First-principles data

When a (0001)-oriented surface of α-trigermanium tetranitride is calculated with band alignment in G0W0 (on r2SCAN's bands) (remark: about 0.3 eV less on a face of like energy), the G0W0 ionization potential is 8.02 eV, the G0W0 electron affinity is 3.87 eV and the depth of the G₀W₀ valence band maximum below the water oxidation level at pH 7 is 2.76 eV.
We ran band alignment in G0W0 (on r2SCAN's bands) on a (001)-oriented surface of KNa3Pt4As4S8 (No. 1) (against: InP) (remark: from the mean of two faces 0.4 eV apart) and found that its G0W0 ionization potential is 5.52 eV, its G0W0 electron affinity is 2.88 eV, its E_CBM − E_CBM(InP) for the most stable facet in G₀W₀ is 1.66 eV, its G0W0 hole injection barrier from InP at the lowest-energy surface is -0.46 eV and its limiting band-offset barrier for carriers from InP (G₀W₀) is -0.46 eV.
We ran band alignment in G0W0 (on r2SCAN's bands) on a (001)-oriented surface of Mg9CdZn10O20 (No. 6) and found that its G0W0 ionization potential is 8.11 eV and its electron affinity χ of the lowest-energy surface from G_0W_0 is 3.93 eV.
When a (100)-oriented surface of Ga4O5F2 (No. 12) is calculated with band alignment in G0W0 (on r2SCAN's bands), the G0W0 ionization potential is 9.46 eV and the G0W0 electron affinity is 4.24 eV.
When a (0001)-oriented surface of In4Ga3O9(AsO4) (No. 148) is calculated with band alignment in G0W0 (on r2SCAN's bands), the G0W0 ionization potential is 10.92 eV and the electron affinity χ of the lowest-energy surface from G_0W_0 is 7.80 eV.
When the (010) surface of SnTeO4F2 (P2/c) is calculated with band alignment in G0W0 (on r2SCAN's bands), the G0W0 ionization potential is 11.20 eV and the electron affinity χ of the lowest-energy surface from G_0W_0 is 7.14 eV.
We ran band alignment in G0W0 (on r2SCAN's bands) on the (010) surface of orpiment (As2S3) (P21/c) (against: CdTe) and found that its G0W0 ionization potential is 6.61 eV, its G0W0 electron affinity is 3.95 eV, its E_CBM − E_CBM(CdTe) for the most stable facet in G₀W₀ is 0.54 eV, its G0W0 hole injection barrier from CdTe at the lowest-energy surface is 0.33 eV and its limiting band-offset barrier for carriers from CdTe (G₀W₀) is 0.33 eV.
When a (01-12)-oriented surface of ordered Mg0.5Hg0.5O (No. 166) is calculated with band alignment in G0W0 (on r2SCAN's bands), the G0W0 ionization potential is 7.20 eV.
When the (10-14) surface of NaLuTe2 (R-3m) is calculated with band alignment in G0W0 (on r2SCAN's bands) (remark: about 1.9 eV less on a face of like energy), the G0W0 ionization potential is 5.81 eV and the electron affinity χ of the lowest-energy surface from G_0W_0 is 3.33 eV.
We ran band alignment in G0W0 (on r2SCAN's bands) on a (101)-oriented surface of NaLiGa2Te4 (No. 82) (against: water) (remark: from the mean of two faces 0.6 eV apart) and found that its G0W0 ionization potential is 6.32 eV, its G0W0 electron affinity is 3.42 eV, its height of the G0W0 conduction band minimum above the proton reduction level at pH 7 is 0.61 eV, its depth of the G₀W₀ valence band maximum below the water oxidation level at pH 7 is 1.07 eV and its limiting overpotential available for splitting neutral water at the most stable facet from one-shot GW is 0.61 eV.
When a (11-2)-oriented surface of ordered Ba0.5Sr0.5O2 (No. 12) is calculated with band alignment in G0W0 (on r2SCAN's bands), the G0W0 ionization potential is 5.30 eV and the G0W0 electron affinity is 0.10 eV.
We ran band alignment in G0W0 (on r2SCAN's bands) on a (010)-oriented surface of Cd6Zn(SH)S6Cl (No. 8) and found that its G0W0 ionization potential is 7.08 eV and its electron affinity χ of the lowest-energy surface from G_0W_0 is 4.23 eV.
When a (010)-oriented surface of Pb3Zr2TiO12 (No. 13) is calculated with band alignment in G0W0 (on r2SCAN's bands) (remark: about 0.9 eV less on a face of like energy), the G0W0 ionization potential is 8.37 eV and the electron affinity χ of the lowest-energy surface from G_0W_0 is 6.52 eV.
We ran band alignment in G0W0 (on r2SCAN's bands) on a (001)-oriented surface of Hg2(HF)(OH)2F2 (No. 4) and found that its G0W0 ionization potential is 9.83 eV and its G0W0 electron affinity is 5.88 eV.
We ran G0W0 from r2SCAN, with the vacuum from r2SCAN on a (010)-oriented surface of KBiO2 (No. 15) (against: water) and found that its G0W0 ionization potential is 4.98 eV and its G0W0 electron affinity is 1.55 eV.
When a (11-1)-oriented surface of Zr2VW2ReO16 (No. 6) is calculated with band alignment in G0W0 (on r2SCAN's bands) (remark: a learned potential puts a cut that couldn't be used 0.26 J/m² lower), the G0W0 ionization potential is 9.45 eV and the electron affinity χ of the lowest-energy surface from G_0W_0 is 5.35 eV.
When the (130) surface of TlHo2(AsO4)3 (Fddd) is calculated with band alignment in G0W0 (on r2SCAN's bands) (remark: 4f levels left out), the G0W0 ionization potential is 9.71 eV and the electron affinity χ of the lowest-energy surface from G_0W_0 is 4.83 eV.
We ran band alignment in G0W0 (on r2SCAN's bands) on a (100)-oriented surface of U2B2O8(SeO3) (No. 2) and found that its G0W0 ionization potential is 8.56 eV and its electron affinity χ of the lowest-energy surface from G_0W_0 is 3.36 eV.
We ran G0W0 from r2SCAN, with the vacuum from r2SCAN on a (010)-oriented surface of Tl3CaCdTa3O14 (No. 15) (remark: a learned potential puts a cut that couldn't be used 0.20 J/m² lower) and found that its G0W0 ionization potential is 7.77 eV and its G0W0 electron affinity is 4.95 eV.
When a (001)-oriented surface of Hg3Cd4O6(OH)Cl (No. 12) is calculated with band alignment in G0W0 (on r2SCAN's bands) (remark: the crystal distorts in a learned potential), the G0W0 ionization potential is 9.12 eV and the electron affinity χ of the lowest-energy surface from G_0W_0 is 6.68 eV.
When a (001)-oriented surface of Cs4Li3TaAs4 (No. 121) is calculated with band alignment in G0W0 (on r2SCAN's bands), the G0W0 ionization potential is 2.04 eV and the electron affinity χ of the lowest-energy surface from G_0W_0 is -0.14 eV.
When a (100)-oriented surface of BaPr2Lu2O7 (No. 36) (against: Si) is calculated with band alignment in G0W0 (on r2SCAN's bands) (remark: from the mean of two faces 0.5 eV apart; 4f levels left out), the G0W0 ionization potential is 5.24 eV, the G0W0 electron affinity is -0.89 eV, the ΔEc relative to Si (G₀W₀, lowest-energy surface) is 5.51 eV, the G0W0 hole injection barrier from silicon at the most stable surface is -0.70 eV and the G0W0 min(CBO, VBO) vs. Si is -0.70 eV.
When a (0001)-oriented surface of lithium hexafluoroniobate (LiNbF6) (No. 163) is calculated with band alignment in G0W0 (on r2SCAN's bands), the G0W0 ionization potential is 13.36 eV and the electron affinity χ of the lowest-energy surface from G_0W_0 is 3.39 eV.
When a (010)-oriented surface of TlIn4O5(OH)Cl4 (No. 36) is calculated with band alignment in G0W0 (on r2SCAN's bands), the G0W0 ionization potential is 8.48 eV and the electron affinity χ of the lowest-energy surface from G_0W_0 is 6.21 eV.
When the (0001) surface of KBa2PCl2 (P63/mmc) is calculated with G0W0 from r2SCAN, with the vacuum from r2SCAN, the G0W0 ionization potential is 1.93 eV and the G0W0 electron affinity is -0.70 eV.
When the (01-1) surface of LiBa2Mg2Al5N8 (P-1) is calculated with G0W0 from r2SCAN, with the vacuum from r2SCAN, the G0W0 ionization potential is 3.52 eV and the G0W0 electron affinity is -0.51 eV.
When the (001) surface of NaAlTeS (C2/c) (against: water) is calculated with band alignment in G0W0 (on r2SCAN's bands), the G0W0 ionization potential is 6.72 eV, the G0W0 electron affinity is 2.86 eV, the height of the G0W0 conduction band minimum above the proton reduction level at pH 7 is 1.16 eV, the depth of the G₀W₀ valence band maximum below the water oxidation level at pH 7 is 1.47 eV and the limiting overpotential available for splitting neutral water at the most stable facet from one-shot GW is 1.16 eV.
We ran band alignment in G0W0 (on r2SCAN's bands) on the (01-12) surface of NaBa2PI2 (P-3m1) and found that its G0W0 ionization potential is 4.46 eV and its electron affinity χ of the lowest-energy surface from G_0W_0 is 1.76 eV.
We ran band alignment in G0W0 (on r2SCAN's bands) on a (110)-oriented surface of Pb2TiO4 (No. 135) (against: water) (remark: the crystal distorts in a learned potential) and found that its G0W0 ionization potential is 5.32 eV, its G0W0 electron affinity is 2.38 eV, its height of the G0W0 conduction band minimum above the proton reduction level at pH 7 is 1.64 eV, its depth of the G₀W₀ valence band maximum below the water oxidation level at pH 7 is 0.07 eV and its limiting overpotential available for splitting neutral water at the most stable facet from one-shot GW is 0.07 eV.
When a (11-20)-oriented surface of Tl3BaCdTa3O14 (No. 166) is calculated with G0W0 from r2SCAN, with the vacuum from r2SCAN (remark: a learned potential puts a cut that couldn't be used 0.09 J/m² lower), the G0W0 ionization potential is 7.51 eV and the G0W0 electron affinity is 5.39 eV.
We ran G0W0 from r2SCAN, with the vacuum from r2SCAN on a (2-1-12)-oriented surface of Tm7P3S6 (No. 162) (against: TiO2) (remark: 4f levels left out) and found that its G0W0 ionization potential is 5.48 eV and its G0W0 electron affinity is 4.02 eV.
We ran band alignment in G0W0 (on r2SCAN's bands) on a (100)-oriented surface of Na2MgB4C4 (No. 13) and found that its G0W0 ionization potential is 3.93 eV and its electron affinity χ of the lowest-energy surface from G_0W_0 is 1.90 eV.